{"compound": "CsBa2Cr2F11", "space_group": "I4/mmm", "method": "r2SCAN+U", "DOS effective mass md* of the conduction band [m0]": 4.4, "electron effective density of states (Nc) at 300 K [per cm³]": 2.3e+20, "energy difference from the first conduction band to the next with the same spin [eV]": 0.21, "hole density-of-states effective mass [m0]": 28, "effective density of states for holes at T = 300 K [per cm³]": 3.7e+21, "splitting between the top valence band and the next same-spin band [eV]": 0.00}
{"compound": "K4AuO4", "space_group": "I4/m", "method": "r²SCAN", "DOS effective mass md* of the conduction band [m0]": 12, "electron effective density of states (Nc) at 300 K [per cm³]": 1.1e+21, "energy difference from the first conduction band to the next with the same spin [eV]": 2.75, "opposite-spin CB edge relative to the overall CB minimum [eV]": 2.74, "mh* [m0]": 4.0, "hole density-of-states effective mass [m0]": 7.8}
{"compound": "NaAg2PS4", "space_group": "I-42m", "method": "r²SCAN", "DOS effective mass md* of the conduction band [m0]": 0.28, "electron effective density of states (Nc) at 300 K [per cm³]": 3.7e+18, "energy separation to the next conduction band [eV]": 0.94, "mh* [m0]": 0.88, "hole density-of-states effective mass [m0]": 1.4, "effective density of states for holes at T = 300 K [per cm³]": 4.4e+19}
{"compound": "Rb2LiMnBr5", "space_group": "Cmc2_1", "method": "r2SCAN+U+rVV10", "DOS effective mass md* of the conduction band [m0]": 0.69, "electron effective density of states (Nc) at 300 K [per cm³]": 1.4e+19, "energy difference from the first conduction band to the next with the same spin [eV]": 0.04, "mh* [m0]": 6.5, "hole density-of-states effective mass [m0]": 6.1, "effective density of states for holes at T = 300 K [per cm³]": 3.8e+20}
{"compound": "YBiO4", "space_group": "C2/c", "method": "r²SCAN", "DOS effective mass md* of the conduction band [m0]": 0.38, "electron effective density of states (Nc) at 300 K [per cm³]": 5.8e+18, "energy separation to the next conduction band [eV]": 1.31, "mh* [m0]": 3.6, "hole density-of-states effective mass [m0]": 3.6, "effective density of states for holes at T = 300 K [per cm³]": 1.7e+20}
{"compound": "Be2InO2(PO4)", "space_group": "C2/c", "method": "r²SCAN", "DOS effective mass md* of the conduction band [m0]": 0.62, "electron effective density of states (Nc) at 300 K [per cm³]": 1.2e+19, "energy separation to the next conduction band [eV]": 1.66, "mh* [m0]": 2.5, "hole density-of-states effective mass [m0]": 10, "effective density of states for holes at T = 300 K [per cm³]": 8.1e+20}
{"compound": "C22H36CoN6O12", "space_group": "P-1", "method": "r2SCAN+rVV10", "DOS effective mass md* of the conduction band [m0]": 13, "electron effective density of states (Nc) at 300 K [per cm³]": 1.2e+21, "energy difference from the first conduction band to the next with the same spin [eV]": 0.21, "opposite-spin CB edge relative to the overall CB minimum [eV]": 0.22, "hole density-of-states effective mass [m0]": 9.1, "effective density of states for holes at T = 300 K [per cm³]": 6.9e+20}
{"compound": "melilite-type Sm2Be2GeO7", "method": "r²SCAN", "DOS effective mass md* of the conduction band [m0]": 0.52, "electron effective density of states (Nc) at 300 K [per cm³]": 9.5e+18, "energy separation to the next conduction band [eV]": 0.65, "mh* [m0]": 15, "hole density-of-states effective mass [m0]": 19, "effective density of states for holes at T = 300 K [per cm³]": 2.1e+21}